Simulation summary

According to r²SCAN, orthorhombic CaPa₂MoO₈ in Cmmm, No. 65 has a CBM effective mass of 3.60 m_0. At the r²SCAN level, monoclinic Ba₂PtNpO₆ in C2/m, No. 12 shows a CBM effective mass of 2.00 m_0.